Computed values

When Y₂Si₃Ge₃ (Amm2) (superlattice period 1 + 1) is calculated with TASK, the density of states within about 0.4 eV of the Fermi level is 0.282 states/eV per atom.
When ScTiAu₂ (Pmm2) (superlattice period 3 + 3) is calculated with r²SCAN, the density of states within about 0.4 eV of the Fermi level is 0.734 states/eV per atom, the spin polarisation near the Fermi level is 11.07 % and the largest spin moment on one atom is 1.043 μB.